Computed values

| Formula | System | Theory | Remark | Result |
|---|---|---|---|---|
| clean GaAs(001)-(2×4)β2 | neutral C atom on As's site, lateral cell area of 2.55 nm² | HSE06-D3(BJ)//r2SCAN+rVV10 | r2SCAN+rVV10 missed its lab check; a carrier lies partly on the slab's underside; its electronic state is in doubt; may include the trapping of the dopant's carrier | segregation energy from the seventh atomic layer to the top atomic layer (negative if favourable) 0.06 eV; segregation energy from the seventh atomic layer to the third atomic layer (a fourfold site) (negative if favourable) -0.61 eV; segregation energy from the seventh atomic layer to the third atomic layer (a threefold site next to one anion) (negative if favourable) 0.14 eV; segregation energy from the seventh atomic layer to the fifth atomic layer (negative if favourable) -0.15 eV |
| clean InP(001)-2×4 with mixed dimers | neutral S atom on P's site, 2.77 nm² cell | RPBE//r2SCAN+rVV10 | r2SCAN+rVV10 missed its lab check | segregation energy from the seventh atomic layer to the top atomic layer (negative if favourable) -0.45 eV; segregation energy from the seventh atomic layer to the third atomic layer (negative if favourable) -0.46 eV |
| clean (2×4)-reconstructed (001) surface of InP with mixed dimers | neutral As atom on P's site, lateral cell area of 2.77 nm² | ωB97M-V//r2SCAN+rVV10 | r2SCAN+rVV10 missed its lab check | segregation energy from the seventh atomic layer to the top atomic layer (negative if favourable) -0.25 eV; segregation energy from the seventh atomic layer to the third atomic layer (negative if favourable) -0.11 eV; segregation energy from the seventh atomic layer to the fifth atomic layer (negative if favourable) -0.04 eV |
| clean (2×4)-reconstructed (001) surface of InP with mixed dimers | neutral Bi atom on P's site, lateral cell area of 2.77 nm² | ωB97M-V//r2SCAN+rVV10 | r2SCAN+rVV10 missed its lab check | segregation energy from the seventh atomic layer to the top atomic layer (negative if favourable) -1.22 eV; segregation energy from the seventh atomic layer to the third atomic layer (negative if favourable) -0.60 eV; segregation energy from the seventh atomic layer to the fifth atomic layer (negative if favourable) -0.17 eV |
| clean (2×4)-reconstructed (001) surface of InP with mixed dimers | neutral Si atom on P's site, lateral cell area of 2.77 nm² | HSE06-D3(BJ)//r2SCAN+rVV10 | r2SCAN+rVV10 missed its lab check; a carrier lies partly on the slab's underside; its electronic state is in doubt | segregation energy from the seventh atomic layer to the top atomic layer (negative if favourable) -0.63 eV; segregation energy from the seventh atomic layer to the third atomic layer (negative if favourable) -0.55 eV; segregation energy from the seventh atomic layer to the fifth atomic layer (negative if favourable) -0.17 eV |
| clean InP(001)-2×4 with mixed dimers | neutral N atom on P's site, 2.77 nm² cell | rev-vdW-DF2//r2SCAN+rVV10 | r2SCAN+rVV10 missed its lab check; includes a rearrangement of the surface | segregation energy from the seventh atomic layer to the top atomic layer (negative if favourable) 0.31 eV |